Sc3SnCN (space group P-3m1) by r2SCAN meta-GGA => interband ε_2 at 0.5 eV 27, interband ε_2 at 0.75 eV 15, interband ε_2 at 1 eV 24, interband ε_2 at 1.25 eV 24, interband ε_2 at 1.5 eV 16, interband ε_2 at 2 eV 14
K4Ce3TiS8 (space group R-3m) by r2SCAN+rVV10 => E(VB) − E(VB−1) in the spin channel of the valence-band maximum 0.00 eV, energy distance to the opposite-spin VBM 2.01 eV
NaCo(HCO2)3 (space group C2) by r2SCAN+U => net magnetic moment μ 0.00 μB per atom
potassium manganese phosphate (KMnPO4) (space group P-1) by r2SCAN+U => elastic stiffness constant C11 73.5 GPa, elastic stiffness constant C12 26.3 GPa, elastic stiffness constant C13 15.7 GPa, elastic stiffness constant C22 66.9 GPa, elastic stiffness constant C23 26.1 GPa, elastic stiffness constant C33 40.4 GPa
YFe4Si (space group Cmmm) by r2SCAN meta-GGA => net magnetic moment μ 0.00 μB per atom
Ba2Pt4ZnGa3 (space group P-4m2) by r2SCAN meta-GGA => magnitude of e²qQ/h at the Zn site 9.05 MHz, highest nuclear quadrupole resonance frequency of zinc 2.72 MHz
ZnAl2 (space group I4/mmm) by r2SCAN meta-GGA (remark: metallic, and in good metals electrons carry most of the heat) => B/G ratio 2.52, speed of longitudinal sound waves 5.71 km/s, transverse elastic wave velocity v_t 2.91 km/s, mean sound speed 3.26 km/s, Debye temperature 389 K, minimum phonon thermal conductivity 1.0 W/(m K)
AgAuCr2Se4 (space group P-6m2) by r2SCAN meta-GGA => bandgap pressure coefficient α_P -21.5 meV/GPa, calculated bandgap volume deformation potential α_V 1.26 eV, calculated direct-gap volume deformation potential a_V 3.99 eV, d(log moment)/d(log volume) 0.56, bulk modulus 58.5 GPa
Sc2MgZn2 (space group P4/mbm) by r2SCAN meta-GGA => Sc 3d orbital occupancy per atom 2.2, mean energy of the filled scandium 3d states measured from the Fermi level -1.32 eV, Zn 3d orbital occupancy per atom 9.9, mean energy of the filled zinc 3d states measured from the Fermi level -7.35 eV
Pu2C2Br (space group C2/c) by r2SCAN meta-GGA => plasma frequency ω_p 0.97 eV, rms band velocity at the Fermi level 0.94 ×10⁵ m/s, ρλ 51.1 ×10⁻¹⁶ Ω m², smallest principal plasma frequency 0.10 eV, maximum plasma frequency 1.42 eV, ρ_0λ along the best axis 23.5 ×10⁻¹⁶ Ω m²
Rb3Na2US6 (space group C2/m) by r2SCAN+rVV10 => magnitude of the U spin magnetic moment with spin-orbit coupling 0.16 μ_B, magnitude of the S spin magnetic moment with spin-orbit coupling 0.14 μ_B, total spin moment M_spin with spin–orbit coupling (SOC) 1.00 μB per formula unit
Fr2Cu3CoF12 (space group C2/m) by r2SCAN+U => magnitude of the Co spin magnetic moment with spin-orbit coupling 3.01 μ_B, total spin moment M_spin with spin–orbit coupling (SOC) 2.00 μB per formula unit